Simulation summary

[B3LYP-D4/C-PCM with 12 explicit outer waters] Fe(OH)3(H2O)⁻ (aq), tetrahedral, quintet: d_avg(Fe–OH) = 1.991 Å, mean Fe–O(aqua) distance = 2.160 Å, avg. no. of H-bonds donated to outer H₂O = 4.5, average number of solute–outer water hydrogen bonds with the solute as acceptor = 6